Calculations on the reaction MoF6(g) + 3/2 SiHCl3(g) + 3/2 H2(g) → Mo(s) + 3/2 SiF4(g) + 9/2 HCl(g) with rev-vdW-DF2 (remark: this method missed its lab check, putting depositions too far uphill) yield an electronic contribution to the reaction energy of -2.66 eV, a reaction free energy at 200 °C with each gas at 1 bar of -3.95 eV, a reaction free energy at 300 °C with each gas at 1 bar of -4.22 eV and a reaction free energy at 400 °C with each gas at 1 bar of -4.48 eV.

Calculations on the reaction Ir(CH2CHCH2)(CO)3(g) + 7 H2O2(g) → Ir(s) + 3 CO2(g) + 3 CO(g) + 3/2 H2(g) + 8 H2O(g) with rev-vdW-DF2 (remark: this method missed its lab check, putting depositions too far uphill) yield an electronic contribution to the reaction energy of -19.58 eV, a reaction free energy at 200 °C with each gas at 1 bar of -24.81 eV, a reaction free energy at 300 °C with each gas at 1 bar of -25.79 eV and a reaction free energy at 400 °C with each gas at 1 bar of -26.74 eV.

With optB88-vdW//rev-vdW-DF2, we obtain for the reaction Ti(CH3CH(CH3)O)4(g) + 2 Al(N(CH3)2)3(g) → TiAl(s) + AlH(N(CH3)2)2(g) + 4 CH3CHCH2(g) + 4 HCN(g) + 4 CO(g) + 23/2 H2(g) (remark: this method missed its lab check, putting depositions too far uphill) an electronic contribution to the reaction energy of 23.61 eV, a reaction free energy at 200 °C with each gas at 1 bar of 5.46 eV, a reaction free energy at 300 °C with each gas at 1 bar of 2.37 eV and a reaction free energy at 400 °C with each gas at 1 bar of -0.72 eV.

With optB88-vdW//rev-vdW-DF2, we obtain for the reaction 0.7234 W(s) + H2O2(g) → 0.04255 W17O47(s) + H2(g) (remark: not checked against measurements) an electronic contribution to the reaction energy of -5.09 eV, a reaction free energy at 200 °C with each gas at 1 bar of -4.98 eV, a reaction free energy at 300 °C with each gas at 1 bar of -4.92 eV and a reaction free energy at 400 °C with each gas at 1 bar of -4.87 eV.

With rev-vdW-DF2, we obtain for the reaction of 5 MoI4 with 16 SiH2I2, both gaseous, to give solid Mo5Si3 plus 13 SiI4 and 16 H2 in the gas phase (remark: this method missed its lab check, putting depositions too far uphill) an electronic contribution to the reaction energy of -12.22 eV, a reaction free energy at 200 °C with each gas at 1 bar of -14.34 eV, a reaction free energy at 300 °C with each gas at 1 bar of -14.69 eV and a reaction free energy at 400 °C with each gas at 1 bar of -15.06 eV.

Calculations on the reaction Cu(acac)2(g) + chd(g) → Cu(s) + Hacac(g) + C6H6(g) + CH3C(CH2)OH(g) + CH2CO(g) (Hacac: acetylacetone (enol), acac: acetylacetonate, chd: 1,3-cyclohexadiene) with optB88-vdW//rev-vdW-DF2 (remark: this method missed its lab check, putting depositions too far uphill) yield an electronic contribution to the reaction energy of 0.57 eV, a reaction free energy at 200 °C with each gas at 1 bar of -1.14 eV, a reaction free energy at 300 °C with each gas at 1 bar of -1.45 eV and a reaction free energy at 400 °C with each gas at 1 bar of -1.77 eV.

Calculations on the reaction Ru(C6H6)(chd)(g) + 8 O3(g) → Ru(s) + 12 CO2(g) + 7 H2(g) (chd: 1,3-cyclohexadiene) with rev-vdW-DF2 (remark: this method missed its lab check, putting depositions too far uphill) yield an electronic contribution to the reaction energy of -58.67 eV, a reaction free energy at 200 °C with each gas at 1 bar of -65.62 eV, a reaction free energy at 300 °C with each gas at 1 bar of -66.89 eV and a reaction free energy at 400 °C with each gas at 1 bar of -68.16 eV.

Calculations on the reaction Ru(acac)2(CO)2(g) + Al(C2H5)3(g) → RuAl(s) + 3/2 CHCCCH(g) + 3 C2H4(g) + 6 CO(g) + 7 H2(g) (acac: acetylacetonate) with rev-vdW-DF2 (remark: this method missed its lab check, putting depositions too far uphill) yield an electronic contribution to the reaction energy of 16.78 eV, a reaction free energy at 200 °C with each gas at 1 bar of 4.17 eV, a reaction free energy at 300 °C with each gas at 1 bar of 1.99 eV and a reaction free energy at 400 °C with each gas at 1 bar of -0.19 eV.